{"formula": "orthorhombic potassium carbide KC₅", "sg": "Pmmm", "xc": "r2SCAN", "formation energy [eV per atom]": -0.01}